Simulation summary

| compound | symmetry | case | observed | theory | remark | magnetization M [μB/atom] |
|---|---|---|---|---|---|---|
| LaFeS3 | R3m | at 6 GPa | - | DFT-PBE | - | 0.0 |
| cubic perovskite BiFeO3 | - | - | BiFeO3 (perovskite): saturation moment per atom 0.01 μB (in a saturating field, 5 K, weak ferromagnetism of canted antiferromagnet, epitaxial film, SQUID magnetometry) | DFT-HSE06 | - | 1.0 |
| La2NiSiO6 | P4/mmm | at 9 GPa | - | HSEsol | not the ground state | 0.2 |
| SrMnO3 | I4/mcm | - | - | DFT-HSE06 | - | 0.0 |
| Eu7Co4InGe12 | P4/m | - | - | PBE+U | - | 2.1 |
| tetragonal CuMnSb | I-4m2 | - | - | DFT-PBE | - | 0.0 |
| L12 Fe3Pd | Pm-3m | under 3 GPa | - | DFT-r2SCAN | - | 2.4 |
| monoclinic Co2PdMn | P21/m | - | - | DFT-r2SCAN | - | 1.8 |
| Sr2ZrRuO6 | I4/m | -2.4% biaxial strain in the (100) plane | - | MS2 | - | 0.2 |
| Cr2CGe MAX phase | P63/mmc | - | - | DFT-PBE | - | 0.1 |
| NiAs-type CrSb | P63/mmc | - | - | MS2 | - | 1.4 |
| tetragonal Sr2RhO4 | I4/mmm | - | - | WC | - | 0.1 |
| tetragonal Li2MnZrF8 | I-4 | - | - | PBE+U | - | 0.4 |
| Hf3ReS4Se4 | P3m1 | at 4 GPa | - | DFT (LDA) | - | 0.0 |
| orthorhombic K2MnS2 | Ibam | keeping the Rb2MnS2 lattice | - | DFT-r2SCAN | - | 1.0 |
| orthorhombic FeCoB2 | Pmc21 | - | - | DFT-r2SCAN | - | 0.3 |
| B2 CoAl | - | keeping the CoFe lattice | - | DFT-PBEsol | - | 0.0 |
| cubic MnRhHg2 | Fm-3m | under 3 GPa | - | LDA (VWN) | - | 0.9 |
| hexagonal FePt9 | P-6m2 | - | - | DFT-PBEsol | - | 0.4 |
| orthorhombic BaPbRu2O6 | Imm2 | - | - | TPSS | - | 0.4 |
| cubic NbNi3 | Pm-3m | - | - | DFT (LDA) | - | 0.0 |
| rhombohedral CuCrNI | R3m | under 2 GPa | - | rev-vdW-DF2 | not the ground state | 0.8 |
| monoclinic Cr3Se4 | - | under uniaxial strain of +1% in the [010] direction | - | MS2 | - | 1.4 |
| Heusler MnCo2Sb | Fm-3m | - | - | WC | - | 1.4 |
| hexagonal CoAg | P-6m2 | - | - | DFT-r2SCAN | - | 0.9 |
| orthorhombic GdPd2C2 | Fddd | - | - | PBE+U | - | 1.4 |
| tetragonal KCoF3 | P4/mmm | under uniaxial strain of +1.6% in the [110] direction | - | DFT-PBEsol | - | 0.0 |
| V2Ru2O7 | Fd-3m | - | - | DFT-r2SCAN | - | 0.7 |
| orthorhombic Cu2FeSnS4 | Fmm2 | under uniaxial strain of +0.5% in the [100] direction | - | DFT-PBEsol | - | 0.0 |
| dhcp Co | - | - | Co (hexagonal): saturation moment per atom 1.715 μB (saturation moment at 0 K) | DFT (LDA) | - | 1.5 |
| rhombohedral Mn2HfSnO6 | R3 | - | - | LDA+U | - | 0.0 |
| TiCoMoAl | F-43m | - | - | DFT-PBEsol | - | 0.7 |